Within PET-OMat-S (machine-learned potential), CoIrSi2Y [I-4m2, no. 119] (remark: without LO-TO splitting) is found to have a top zone-centre optical mode of 446 cm^-1.
GaSi3C3N [Pm] was studied in DFT-r2SCAN (remark: without LO-TO splitting), where its top zone-centre optical mode equals 855 cm^-1.
AuGeSb [P213, no. 198] was studied in DFT-HSE06 (remark: without LO-TO splitting), where its top zone-centre optical mode equals 202 cm^-1.
Within rVV10, Cu2F6Te [R-3, no. 148] (remark: without LO-TO splitting) is found to have a top zone-centre optical mode of 393 cm^-1.